Computed values

Formula & Symmetry & Case & Functional & Result \\
\hline
W & Im-3m & La substituting for W, 12.5% La & r²SCAN & a 3.240 Å; mean distance between the dopant and its 8 nearest neighbours 2.806 Å; relative change in volume per atom 6.855 % \\
Ti₁₂AgZn₃ & P4/mmm & Au_Zn center (site 2 of 2), on 1 of 6 sublattice sites & r²SCAN & a 4.021 Å; lattice parameter c 16.17 Å; mean distance between the dopant and its 12 nearest neighbours 2.871 Å; relative change in volume per atom 0.545 % \\
AuSbS₂ & P-1 & - & r2SCAN+D3(BJ) & a 5.438 Å; unit cell dimension b 6.528 Å; lattice parameter c 6.571 Å \\
MgPbS₂ & R-3m & Al_Pb center, on 1 of 16 sublattice sites & r²SCAN & a 3.899 Å; lattice parameter c 19.87 Å; mean distance between the dopant and its 6 nearest neighbours 2.529 Å; relative change in volume per atom -1.087 % \\